DFT results

Within rMS-RPBEl, tetragonal Pb3HgTe4 (space group P4/mmm, #123) is found to have a reflectivity R(λ = 589 nm) of 64.80 %, a n(589 nm) of 4.471, an imaginary refractive index (589 nm) of 4.568, a n(193 nm) of 1.492 and an imaginary refractive index (193 nm) of 1.536.

Within r2SCAN, Cr3WTi2C6 (space group C2/m) (-1.5% uniaxial strain along [010]) is found to have a cell parameter a of 5.286 angstrom, a length of lattice vector b of 8.982 angstrom, a lattice parameter c of 5.127 angstrom, a density of 7.369 g/cm^3, an average nearest-neighbour interatomic distance of 2.103 angstrom and a min. Cr–1NN distance of 2.089 angstrom.

L21 MnFe2Si was studied in HSE06, where its DOS near E_F (about ±0.2 eV) equals 0.677 states/eV per atom, its DOS spin polarization near E_F equals -54.26 % and its largest atomic spin magnetic moment equals 2.893 μ_B.

Within r2SCAN, orthorhombic Ta3O8 (space group Pmma, #51) ([010] axis strained by +1.5%, remaining dimensions unchanged) is found to have an average nearest-neighbour interatomic distance of 1.958 angstrom, a min. O–1NN distance of 1.893 angstrom and a distance from O to its farthest first-shell neighbor of 2.121 angstrom.